First-principles data

r2SCAN+rVV10 gives BiMnNa in P4/nmm a net magnetization of 0.0 μB/atom.
HSE06 hybrid DFT predicts that Li2CuVS4 in P-42m has a computed bandgap of 2.4 eV.
HSE06 hybrid DFT predicts that HgMgCs2Br6 in Fm-3m has a computed bandgap of 1.8 eV.
HSE06 hybrid DFT gives Li2GeI4 in Pnma a computed Eg^dir of 2.48 eV and a computed Eg^SOC of 2.37 eV.
DFT (PBEsol) gives Th2SbTe in R-3m (wavelength: 800, thickness: 10) a yellowness (b*) of -13, a CIELAB chroma of 13, a fraction of incident solar radiation absorbed by a flat surface of 48 %, a visible light transmittance of a film 10 nm thick of 55 %, a width of the hyperbolic energy window of 0.00 eV and a difference in %R between polarizations (λ = 800 nm) of 1 points.
r2SCAN meta-GGA predicts that ilmenite-type ZnSiO3 in R-3 (remark: without LO-TO splitting) has a highest optical phonon frequency at Γ of 794 1/cm.
PBEsol against the same mixture predicts that BiPbLi2 in Fm-3m (compare: mixture) has a PBEsol energy relative to the mixture of competing phases of 22 meV per atom.
DFT (PBEsol) predicts that UB2O6 (uranyl metaborate) in C2/c (remark: without LO-TO splitting) has a highest optical phonon frequency at Γ of 1462 1/cm.